Computed values

compound, symmetry, case, theory, result
Al1 As1 Se1 Zn1, R3m, germanium-for-arsenic substitution (GeAs), "r²SCAN, against HSE06's band edges", depth of the deepest CTL from the closest band edge 0.71 eV; acceptor transition level of the dopant relative to the valence-band maximum 0.71 eV
Ti2V4O9, P-3c1, -, r2SCAN, E_f -2.89 eV/atom